We ran r²SCAN on the H-decorated V_O near the interface between amorphous Al2O3 and the (-201) face of β-Ga2O3 (3.3 Å from interface 1 on the β-Ga2O3 side) (remark: one site in one model; the passivant doesn't stay bonded at the defect; the same calculation in HSE06 missed its lab check) and found that its (+3/+1) CTL referenced to the VBM of β-Ga2O3 is 1.25 eV.